DFT results

ordered Hg0.8Zn0.2Se0.4Te0.6 (space group Imm2), (100) slab, 6.6 Å film / PET-MAD-S 1.6 (machine-learned potential) / E_surf: 0.2 J/m²
Mg4In4Sn (space group I4/mmm) / HSE06 / D(E) averaged from about 0.4 eV below to about 0.4 eV above E_F: 0.352 states/eV per atom